Within GGA-PBEsol, YPdAg4 (F-43m, #216) is found to have a volume per atom of 18.3 Å³/atom. Within HSE, MgAg2SnSe4 (I-4, #82) (remark: doubtful: it includes the strain energy of another functional's geometry) is found to have a heat of formation of -0.60 eV per atom.